Simulation summary

CrO₄V [C2/m] | r²SCAN+U | ρ_calc: 4.60 g cm⁻³
Sr2(PO4)F [I-42d] | r²SCAN | ρ_calc: 4.08 g cm⁻³ | energy relative to the most stable decomposition products: 61 meV per atom | atomization energy per atom: 5.73 eV per atom
Cd3MnTe4 [Pnma] | r²SCAN+rVV10 | ρ_calc: 5.54 g cm⁻³ | energy relative to the most stable decomposition products: 31 meV per atom | atomization energy per atom: 2.68 eV per atom
MnS₂ [Pnnm] | PBE | ρ_calc: 4.65 g cm⁻³ | energy relative to the most stable decomposition products: 37 meV per atom | atomization energy per atom: 3.88 eV per atom | electronic DOS g(EF): 0.24 per eV per atom; vs experimental value: MnS2 (hauerite, Pa-3): density 3.5 g/cm³
O₆TeW [P2₁/c] | r²SCAN | ρ_calc: 6.86 g cm⁻³ | atomization energy per atom: 5.01 eV per atom
Sr2Cu3O4Br2 [I4/mmm] | PBE | ρ_calc: 4.65 g cm⁻³ | energy relative to the most stable decomposition products: 9 meV per atom | atomization energy per atom: 4.07 eV per atom | electronic DOS g(EF): 0.27 per eV per atom
HgPd₂Sb₂ [P2₁/m], spin-paired calculation | r²SCAN+rVV10 | ρ_calc: 10.10 g cm⁻³ | atomization energy per atom: 3.36 eV per atom | electronic DOS g(EF): 0.389 per eV per atom
O₃TiV [Pnma] | PBE | ρ_calc: 5.45 g cm⁻³ | energy relative to the most stable decomposition products: 189 meV per atom | atomization energy per atom: 6.45 eV per atom | electronic DOS g(EF): 0.59 per eV per atom
CrF₆LiMn [P4̄2₁m] | r²SCAN+U | ρ_calc: 3.68 g cm⁻³ | energy relative to the most stable decomposition products: 41 meV per atom; vs experimental value: CrF6LiMn (trigonal, P321): density 3.64 g/cm³ (pycnometry)
La5Co19 [R-3m] | r²SCAN | ρ_calc: 8.24 g cm⁻³ | energy relative to the most stable decomposition products: 88 meV per atom | atomization energy per atom: 4.50 eV per atom | electronic DOS g(EF): 1.00 per eV per atom
As₂Te₃ [P1] | rev-vdW-DF2 | ρ_calc: 6.04 g cm⁻³ | energy relative to the most stable decomposition products: 44 meV per atom | electronic DOS g(EF): 0.07 per eV per atom; vs experimental value: As2Te3 (monoclinic, C2/m): density 6 g/cm³ (single crystal, 293 K)
O₆Se₂Sn [P2₁/c] | PBE | ρ_calc: 4.28 g cm⁻³ | energy relative to the most stable decomposition products: -38 meV per atom | atomization energy per atom: 4.05 eV per atom; vs experimental value: density 4.68 g/cm³ (β, monoclinic, single crystal, calculated from X-ray cell)
Ag₃Ti₂ [I4/mmm], spin-paired calculation | r²SCAN | ρ_calc: 8.11 g cm⁻³ | atomization energy per atom: 3.64 eV per atom | electronic DOS g(EF): 0.34 per eV per atom
Cs₂NaTe₄V [C2] | r²SCAN+rVV10 | ρ_calc: 4.22 g cm⁻³ | energy relative to the most stable decomposition products: 71 meV per atom | atomization energy per atom: 3.07 eV per atom
LiDyS2 [P-3m1] | vdW-DF3-opt2 | ρ_calc: 4.80 g cm⁻³ | energy relative to the most stable decomposition products: 56 meV per atom
Ge₂LaNi₂ [I4/mmm] | PBE | ρ_calc: 7.56 g cm⁻³ | energy relative to the most stable decomposition products: 7 meV per atom | atomization energy per atom: 4.93 eV per atom | electronic DOS g(EF): 0.85 per eV per atom